Task: estimate the r²SCAN result for MgCdZn2Si2O8 (C2/m).
Answer: mean distance from Mg to its 6 nearest neighbours 2.113 Å and mean distance from Cd to its 6 nearest neighbours 2.224 Å